URb5S5 (C2/m) by r²SCAN+rVV10 => electron band mass 7.20 m_e
Na2GaVF8 (Cmmm) by HSE06 => maximum absolute site-projected moment within V spheres 1.50 μ_B
SnAgYCa (F-43m) by r²SCAN => nearest-neighbour bond length d(Ca–Ag) 3.22 angstrom, nearest-neighbour bond length d(Ca–Sn) 3.22 angstrom, nearest-neighbour bond length d(Y–Ag) 3.22 angstrom
AuAgCs2 (Amm2) by r²SCAN => solar-weighted absorptance of an optically thick sample 68 %, visible light transmission (VLT) through a 10 nm film 54 %, hyperbolic bandwidth 0.21 eV, average interband ε₂ between 800 and 2500 nm 9.4
OsSeS (P2_1/c) by r²SCAN => calculated min. direct gap 0.75 eV, calculated band gap with SOC 0.24 eV
La6CBi2N (Fm-3m) by r²SCAN+rVV10 => imaginary part of the dielectric constant due to interband transitions at 3 eV 10, imaginary part of the dielectric constant due to interband transitions at 5 eV 9.5
MoPt2Cu (Pmmm) by r²SCAN => ρλ along the worst axis 19.2 ×10⁻¹⁶ Ω m²
Ga4CuSc5 (P4/mmm) by r²SCAN => unscreened intraband plasma energy 3.06 eV, lowest principal unscreened plasma frequency 2.24 eV, lowest bulk plasmon energy 14.08 eV, solar-weighted absorptance of an optically thick sample 44 %, visible light transmission (VLT) through a 10 nm film 21 %, hyperbolic bandwidth 0.00 eV